formula & space group & case & theory & remark & result \\
\hline
hexagonal lanthanum sesquioxide & - & diffusion of interstitial bromine, 1+ charge state & r2SCAN & - & migration energy in the (0 0 1) plane 2.39 eV; upper bound on the 3D migration barrier 3.17 eV \\
Zn$_4$Ta$_2$O$_9$(10$\bar{1}$1) surface & P$\bar{3}$c1 & outermost layer O (out of 3 O), subsurface Zn (out of Zn$_2$Ta), O, 2 O, ZnTa (out of Zn$_2$Ta), 2 O (out of 3 O) and Zn$_2$Ta & r2SCAN & - & position of filled surface states above the valence band edge 0.29 eV; mean tensile surface stress (τ$_{11}$ + τ$_{22}$)/2 0.3 N/m \\
Y$_5$ScN$_6$ & C2/m & point defect $\mathrm{N_{i}}$ & r2SCAN with HSE06 band edges & further charges may be stable & number of unpaired spins in charge state +3 0.00; number of unpaired spins in charge state +2 1; number of unpaired spins in charge state +1 2; number of unpaired spins in charge state 0 1; number of unpaired spins in charge state -1 0.00 \\
GaSb & F-43m & C migration by the interstitial mechanism, zinc-blende, charge 0 & HSE06 & - & migration barrier for 3D percolation 0.48 eV \\
8H-SiC & P63mc & Co on Si's site, site 2b at 1/3 2/3 0.12, in the growth that favours it most & r2SCAN with HSE06 band edges & - & formation energy with the Fermi level at midgap 3.75 eV \\
hafnium nickel stannide half-Heusler & - & point defect $\mathrm{B_{Sn}}$, under the most favorable growth conditions for the defect & r2SCAN with HSE06 band edges & - & formation energy with the Fermi level at midgap 3.21 eV \\
3R-molybdenum(IV) selenide & - & point defect $\mathrm{Mo_{i}}$ & r2SCAN+rVV10 with HSE06 band edges & - & luminescence band width at 300 K for capture of a hole by the defect with charge 0 0.20 eV \\
calcite-type zinc(II) carbonate & - & point defect $\mathrm{V_{O}}$ & DD-RSH-CAM & - & transition level ε(−1/−2) measured from the VBM 7.37 eV; transition level ε(−1/−2) measured down from the CBM 0.83 eV \\